Simulation summary

Calculations on an In atom (bonded to 6 O; to 5 O without the defect; 2.78 Å from the defect) at interstitial H (charge -1; as a hydroxyl; nearest metals Ga at 2.5 Å, In at 2.6 Å, In at 2.8 Å, In at 2.8 Å and In at 3.1 Å) in InGaZnO4 in a low-density amorphous state at 5.24 g/cm³ with r2SCAN (remark: not checked against measurements; a learned potential made the glass; metals trap two of the electrons, and in HSE06 such forms are almost never as stable as charge +1; without the cell's charged background, about 0.2 eV higher per unit of positive charge; with the core hole its sign may differ) yield an initial-state In 1s binding-energy shift (relative to its element's mean in the defect-free film) of -0.35 eV and an initial-state In 1s binding-energy shift (relative to the same atom without the defect) of 0.16 eV.